According to r²SCAN, Sc₅In₂Al in I4/mmm, No. 139 has a volume of 22.2 A^3/atom. According to r2SCAN+rVV10, Na2LaPuSe4 in P2/m has a volume of 27.2 A^3/atom. According to r²SCAN, CaY2Ni in P4/mmm has a volume of 28.0 A^3/atom. According to r²SCAN, Sr₃Cu₃Zn₈ in Immm, No. 71 has a volume of 19.9 A^3/atom. According to r2SCAN+U, ZnCrP₂O₇ in P1̄, No. 2 has a volume of 11.7 A^3/atom. According to r²SCAN, Hf4NbZn5 in P4/mmm has a volume of 17.3 A^3/atom. According to r2SCAN+rVV10, BiCdInCl₆ in P3̄1c, No. 163 has a volume of 30.6 A^3/atom. According to r²SCAN, HfTi₄Mn in C2/m, No. 12 has a volume of 16.6 A^3/atom. According to r²SCAN, CdPdO₃ in R3̄, No. 148 has a volume of 12.2 A^3/atom. At the r²SCAN level, NaSr3Y(PO4)3F in P-3 shows a volume of 13.3 A^3/atom. At the r²SCAN level, HfIrPt in Cmcm, No. 63 shows a volume of 16.4 A^3/atom. At the r²SCAN level, holmium dodecaboride (HoB₁₂) in Fm3̄m, No. 225 shows a volume of 8.0 A^3/atom. According to r²SCAN, TaRhPd in Cmcm, No. 63 has a volume of 15.4 A^3/atom. At the r²SCAN level, SrIn₂NpF₈ in Pmmm, No. 47 shows a volume of 17.7 A^3/atom. At the r2SCAN+U level, RbMnHfF₇ in Cmcm, No. 63 shows a volume of 15.1 A^3/atom. According to r2SCAN+U, AgCu3F6 in C2/m has a volume of 12.4 A^3/atom.